Formula  Case  Method  Result
gaseous [Bi(OtBu)3]2  -  PBE0-D3(BJ)  dipole moment 0.01 D; HOMO energy -6.81 eV; theoretical HOMO-LUMO gap 6.11 eV; zero-point energy 1976.4 kJ/mol; standard entropy at 298 K 1069 J/(mol K); harmonic wavenumber of the strongest infrared band 1212 cm-1
gaseous BMe3(NMe3)  name: trimethyl(trimethylamine)boron  ωB97M-V without VV10//ωB97X-D3(BJ)  dipole moment 4.53 D